DFT results

Mg6InGa5 in C2/m, (010) surface, 19.3 Å film / HSEsol / theoretical band gap: 0.00 eV
Pd$_3$Cu$_2$In(0 1 0) surface in Cmmm, #65, 18.5 Å film / DFT-HSE06 / theoretical band gap: 0.00 eV
Fr$_2$MoOCl$_5$(1 0 0) surface in I4mm, #107, 7.3 Å film / HSEsol / theoretical band gap: 2.73 eV
LiMgCl$_2$Br(0 0 1) surface in P2$_1$/m, #11, 9.0 Å film / DFT-PBEsol / theoretical band gap: 4.74 eV
plutonium(0 1 0) surface in Fddd, #70, 6.9 Å film / DFT-HSE06 / theoretical band gap: 0.00 eV; vs observed: bulk Pu (γ, orthorhombic, Fddd): band gap 0 eV (metallic, no gap)
Zn$_2$Ge$_3$O$_8$, (100)-oriented film, about 10 Å thick (on the ordered crystal's own axes), with Cd for the outermost Zn / DFT (LDA) / theoretical band gap: 1.74 eV
AgCd$_2$GaS$_4$(1 0 0) surface in I-42m, #121, 8.6 Å film / HSE12 / theoretical band gap: 2.63 eV; vs observed: bulk AgCd2GaS4 (orthorhombic, Pmn21): optical gap 2.15 eV (300 K)
La2AgCu in Pmc21, (110) surface, 7.3 Å film / WC / theoretical band gap: 0.00 eV
Cu$_6$Al in R-3m, #166 / BEEF-vdW / theoretical band gap: 0.00 eV
MnRhP(0 0 1) surface in Pnma, #62, 3.5 Å film / DFT-PBEsol / theoretical band gap: 0.00 eV
Y$_3$PtIn$_5$(10-10) surface in P-62m, #189, 6.4 Å film / DFT-HSE06 / theoretical band gap: 0.00 eV
Ba3Sc2Bi4 in C2/m, (010) surface, 9.9 Å film / DFT-HSE06 / theoretical band gap: 0.84 eV